DFT results

* trigonal NbSnSe4 in P-3m1: DFT (LDA) (remark: doubtful: it includes the strain energy of another functional's geometry) heat of formation -0.5 eV/atom
* CdZnGa4O8 in F-43m, -2.4% biaxial strain in the (110) plane: HSE06@PBE theoretical band-gap energy 3.6 eV